Simulation summary

Calculations on Gd7GaNbV7O32 (Cm, No. 8) with hybrid DFT (HSE06) yield an average volume per atom of 13.5 Å³/atom. With DFT (r2SCAN), we obtain for V9W3Fe4Sb2 (Imm2, No. 44) an average volume per atom of 15.0 Å³/atom. With DFT (r2SCAN), we obtain for Hf10Ga3PbSnC6 (P3m1, No. 156) an average volume per atom of 16.4 Å³/atom. Calculations on Dy5Sc3Ir2In2 (F-43m, No. 216) with DFT-PBEsol yield an average volume per atom of 24.0 Å³/atom.